* the reaction Ti(NH2)F* → Ti(NH2)* + F* on N/Ti-terminated TiN(100): rev-vdW-DF2 breaking Ti-F bond distance at the TS 2.87 Å, ν‡ (magnitude of the imaginary frequency, fixed slab) 25 cm⁻¹, q_Bader(ads) at the TS -0.01 e, E_ZPE(TS) − E_ZPE(IS) -0.06 eV
* Si(100) 2×1 with both atoms of every dimer bearing one H, etch step F2(g) → F (on a further Si and a further Si) + F (on its neighbour Si), with the surface's Si-Si parted (the first reaction of F2 near the Ge-Si dimer bond of (*Si)2(*SiH)GeH; Ge in place of the reacting Si atom), surface area of 1.18 nm² per cell: r2SCAN+rVV10 zero-point vibrational energy correction to the reaction energy, separated reactants to product 0.04 eV